Computed values

We ran PBEsol on HfZrC2 (space group R-3m) and found that its lattice constant a is 3.280 Å, its lattice constant c is 16.06 Å, its density is 9.778 g/cm³ and its mean distance to the nearest neighbour is 2.314 Å. When tetragonal Pb₂Se₃Sn (space group I4/mmm, #139) is calculated with PBEsol, the lattice constant a is 4.279 Å, the lattice constant c is 18.16 Å, the density is 7.695 g/cm³ and the mean distance to the nearest neighbour is 2.997 Å. We ran PBEsol on trigonal ordered In₀.₅Al₀.₅N (space group P3m1, #156) and found that its lattice constant a is 3.304 Å, its lattice constant c is 5.442 Å, its density is 5.481 g/cm³ and its mean distance to the nearest neighbour is 1.953 Å. We ran PBEsol on D022 Al₃Nb and found that its lattice constant a is 3.823 Å, its lattice constant c is 8.569 Å, its density is 4.609 g/cm³, its mean distance to the nearest neighbour is 2.704 Å, its shortest distance from Al to its first shell of neighbours is 2.704 Å and its longest distance from Al to its first shell of neighbours is 2.871 Å. In experiments on it, a = 3.845, c = 8.601 Å (D0_22). In experiments on Al3Nb (DO22, I4/mmm), the density is 4.5 g/cm³ (approximate). We ran PBEsol on tetragonal ordered Ga₀.₅Al₀.₅P (space group P4̄m2, #115) (+3.6% equibiaxial strain in (110)) and found that its lattice constant a is 3.859 Å, its lattice constant c is 5.643 Å, its density is 3.143 g/cm³, its mean distance to the nearest neighbour is 2.390 Å, its shortest distance from P to its first shell of neighbours is 2.389 Å and its longest distance from P to its first shell of neighbours is 2.391 Å. When LiBSiO4 (space group I-4) is calculated with PBEsol, the lattice constant a is 4.407 Å, the lattice constant c is 6.837 Å, the density is 2.747 g/cm³, the mean distance to the nearest neighbour is 1.575 Å, the shortest distance from B to its first shell of neighbours is 1.473 Å and the longest distance from B to its first shell of neighbours is 1.473 Å. In the lab, it shows a = 4.399, c = 6.837 Å. We ran PBEsol on rock-salt SeSr (space group Fm3̄m, #225) (P = 6 GPa) and found that its lattice constant a is 5.990 Å, its density is 5.148 g/cm³, its mean distance to the nearest neighbour is 2.995 Å, its shortest distance from Se to its first shell of neighbours is 2.995 Å, its longest distance from Se to its first shell of neighbours is 2.995 Å and its change in volume is -9.989 %. Measurements on SeSr (Fm-3m) at ambient pressure find a density of 4.54 g/cm³. Measurements on SeSr (cF8, Fm-3m) at ambient pressure find a = 6.23 Å. When YAl2 (space group Fd-3m) is calculated with PBEsol, the lattice constant a is 7.807 Å, the density is 3.988 g/cm³ and the mean distance to the nearest neighbour is 2.919 Å. As measured, it has a = 7.86 Å (MgCu2 type (C15)) and a density of 3.933 g/cm³ (X-ray density). We ran PBEsol on rhombohedral Al₄C₃ (space group R3̄m, #166) (P = 20 GPa) and found that its lattice constant a is 3.232 Å, its lattice constant c is 24.13 Å, its density is 3.285 g/cm³, its mean distance to the nearest neighbour is 1.904 Å, its shortest distance from Al to its first shell of neighbours is 1.861 Å and its longest distance from Al to its first shell of neighbours is 2.097 Å. In the lab, Al4C3 (R-3m) at ambient pressure shows a density of 2.99 g/cm³ (theoretical density). In the lab, Al4C3 (rhombohedral, R-3m) at ambient pressure shows a = 3.325, c = 24.94 Å. We ran PBEsol on rock-salt CaO (space group Fm-3m) and found that its lattice constant a is 4.776 Å, its density is 3.419 g/cm³, its mean distance to the nearest neighbour is 2.388 Å, its shortest distance from O to its first shell of neighbours is 2.388 Å and its longest distance from O to its first shell of neighbours is 2.388 Å. In the lab, CaO (Fm-3m) shows a = 4.8 Å (sodium chloride structure, 298 K) and a density of 3.4 g/cm³ (298 K). When tetragonal AlBP₂ (space group P4̄m2, #115) (-0.75% equibiaxial strain in (110)) is calculated with PBEsol, the lattice constant a is 3.467 Å, the lattice constant c is 5.175 Å, the density is 2.663 g/cm³, the mean distance to the nearest neighbour is 2.104 Å, the shortest distance from Al to its first shell of neighbours is 2.304 Å and the longest distance from Al to its first shell of neighbours is 2.304 Å. We ran PBEsol on AgCd (space group Pm-3m) (at 1.5 GPa) and found that its lattice constant a is 3.291 Å, its density is 10.27 g/cm³, its mean distance to the nearest neighbour is 2.850 Å, its shortest distance from Ag to its first shell of neighbours is 2.850 Å, its longest distance from Ag to its first shell of neighbours is 2.850 Å and its change in volume is -1.474 %. Measurements on AgCd (β', B2, Pm-3m) at ambient pressure find a = 3.33 Å (phase below 210 °C). We ran r2SCAN on hexagonal ordered Si₀.₅Ge₀.₅ (space group P6̄m2, #187) (+1.2% equibiaxial strain in (0001)) and found that its lattice constant a is 3.952 Å, its lattice constant c is 6.434 Å, its density is 3.843 g/cm³, its mean distance to the nearest neighbour is 2.392 Å, its shortest distance from Ge to its first shell of neighbours is 2.417 Å and its longest distance from Ge to its first shell of neighbours is 2.472 Å. We ran PBEsol on rock-salt ClRb (space group Fm3̄m, #225) (P = 2 GPa) and found that its lattice constant a is 6.338 Å, its density is 3.155 g/cm³, its mean distance to the nearest neighbour is 3.169 Å, its shortest distance from Rb to its first shell of neighbours is 3.169 Å, its longest distance from Rb to its first shell of neighbours is 3.169 Å and its change in volume is -9.053 %. In the lab, ClRb (Fm-3m) at ambient pressure shows a = 6.581 Å (298 K). In the lab, ClRb (cubic, Fm-3m) at ambient pressure shows a density of 2.76 g/cm³ (298 K). When 2H-SZn (-0.75% equibiaxial strain in (0001)) is calculated with PBEsol, the lattice constant a is 3.753 Å, the lattice constant c is 6.235 Å, the density is 4.256 g/cm³, the mean distance to the nearest neighbour is 2.309 Å, the shortest distance from Zn to its first shell of neighbours is 2.309 Å and the longest distance from Zn to its first shell of neighbours is 2.318 Å. In the lab, unstrained SZn (wurtzite 2H, P63mc) shows a density of 4.09 g/cm³ (X-ray density). In the lab, unstrained SZn (wurtzite, P63mc) shows a = 3.811, c = 6.234 Å (300 K). We ran PBEsol on trigonal ordered In₀.₅Al₀.₅P₀.₅As₀.₅ (space group P3m1, #156) and found that its lattice constant a is 4.076 Å, its lattice constant c is 6.692 Å, its density is 4.272 g/cm³, its mean distance to the nearest neighbour is 2.434 Å, its shortest distance from Al to its first shell of neighbours is 2.367 Å and its longest distance from Al to its first shell of neighbours is 2.481 Å. We ran PBEsol on gamma-AgMgSb and found that its lattice constant a is 6.471 Å, its density is 6.224 g/cm³, its mean distance to the nearest neighbour is 2.802 Å, its shortest distance from Mg to its first shell of neighbours is 2.802 Å and its longest distance from Mg to its first shell of neighbours is 2.802 Å. When Cu3Au-type Pt₃Zn is calculated with PBEsol, the lattice constant a is 3.875 Å, the density is 18.56 g/cm³ and the mean distance to the nearest neighbour is 2.740 Å. Measurements on Pt3Zn (Pm-3m) find a = 3.89 Å (L1_2, stable below about 800 C). When Ti3AlC (space group Pm-3m) is calculated with r2SCAN, the lattice constant a is 4.167 Å, the density is 4.190 g/cm³ and the mean distance to the nearest neighbour is 2.256 Å. When it is measured, a = 4.156 Å (perovskite). We ran PBEsol on rhombohedral CY₂ (space group R3̄m, #166) (uniaxial strain ∥ [0001]: +3%) and found that its lattice constant a is 3.552 Å, its lattice constant c is 18.81 Å, its density is 4.600 g/cm³, its mean distance to the nearest neighbour is 2.453 Å, its shortest distance from C to its first shell of neighbours is 2.453 Å and its longest distance from C to its first shell of neighbours is 2.453 Å. Measurements on unstrained CY2 (anti-CdCl2 type, R-3m) find a = 3.617, c = 17.96 Å. We ran PBEsol on D022-TiGa3 (space group I4/mmm) (-0.5% biaxial strain in the (001) plane) and found that its lattice constant a is 3.727 Å, its lattice constant c is 8.698 Å, its density is 7.067 g/cm³, its mean distance to the nearest neighbour is 2.635 Å, its shortest distance from Ga to its first shell of neighbours is 2.635 Å and its longest distance from Ga to its first shell of neighbours is 2.864 Å. Experiment gives unstrained TiGa3 (TiAl3 type (DO22), I4/mmm) a = 3.79 Å. We ran PBEsol on hexagonal La2O3 (space group P-3m1) (-0.5% uniaxial strain along [11-20]) and found that its lattice constant a is 3.909 Å, its lattice constant c is 6.044 Å, its density is 6.793 g/cm³, its mean distance to the nearest neighbour is 2.414 Å, its shortest distance from O to its first shell of neighbours is 2.346 Å and its longest distance from O to its first shell of neighbours is 2.716 Å. Experiment gives unstrained La2O3 (hexagonal, P-3m1) a = 3.94, c = 6.13 Å and a density of 6.51 g/cm³ (X-ray). We ran PBEsol on rock-salt LaP and found that its lattice constant a is 5.976 Å, its density is 5.288 g/cm³, its mean distance to the nearest neighbour is 2.988 Å and its mean distance from La to its 6 nearest neighbours is 2.988 Å. Experimentally, it has a = 6.02 Å (cubic) and a density of 5.22 g/cm³. We ran PBEsol on C11b PdTi₂ (-1.5% equibiaxial strain in (001)) and found that its lattice constant a is 3.041 Å, its lattice constant c is 10.01 Å, its density is 7.255 g/cm³, its mean distance to the nearest neighbour is 2.706 Å, its shortest distance from Pd to its first shell of neighbours is 2.706 Å and its longest distance from Pd to its first shell of neighbours is 2.706 Å. Experiment gives unstrained PdTi2 (C11b, I4/mmm) a = 3.09, c = 10.084 Å.